r2SCAN+rVV10 gives RbAgRuBr6 (C2) an EFG tensor eigenvalue Vzz for Ru of -15.9 ×10²¹ V/m², a Ru-site field-gradient asymmetry parameter of 0.96, a Ru quadrupolar coupling constant CQ (absolute value) of 177 MHz and a position of the highest-frequency peak in the ruthenium NQR spectrum of 47.2 MHz.
r2SCAN predicts that Gd3Ag2Al7 (R-3m) has a mean net atomic charge of Gd from Bader analysis of 1.29 e, a mean net atomic charge of Ag from Bader analysis of -1.49 e and a mean net atomic charge of Al from Bader analysis of -0.13 e.
r2SCAN gives W2Mo6Cr (P-3m1) a ρλ along the worst axis of 13.5 ×10⁻¹⁶ Ω m².
r2SCAN predicts that In3Ga4Sn (Pmmn) has an EFG tensor eigenvalue Vzz for Sn of 3.79 ×10²¹ V/m² and a Sn-site field-gradient asymmetry parameter of 0.23.
r2SCAN+rVV10 gives RaSnF4 (P4/nmm) an electron effective mass in the ab plane of 0.44 m0 and an electron effective mass along [001] of 21 m0.
r2SCAN+rVV10 gives NaYAt4 (P2/m) a cell volume per atom of 42 Å^3/atom.
r2SCAN gives AgMn2S4 (P2/m) a ρλ along the worst axis of 40.5 ×10⁻¹⁶ Ω m² and a current spin polarization of 100 %.
r2SCAN gives Na3Gd2(BO3)3 (Amm2) a density of states effective mass for electrons of 1.1 m0, a CB effective density of states at 300 K of 3e+19 cm⁻³, a splitting between the lowest CB and the next like-spin CB of 0.11 eV, an effective mass (holes) of 2.8 m0, a valence-band density-of-states effective mass of 3.2 m0 and a valence-band effective DOS at 300 K of 1.5e+20 cm⁻³.